Task: estimate the HSE06 result for the HgIn2PbCl4(010) surface (C2/m, No. 12) (d_slab = 10.8 Å).
Answer: ⟨d_NN⟩ 2.889 Å, separation of the film's two opposite outermost atomic planes 9.468 Å and separation of the closest pair of atoms 2.681 Å

Task: estimate the r²SCAN result for Co8Pt3 (C2/m, No. 12).
Answer: electronic DOS in a window of about ±0.4 eV centered on the Fermi energy 0.836 states/eV per atom, spin polarisation in the vicinity of the Fermi level -70.36 % and largest on-site spin moment 2.062 μB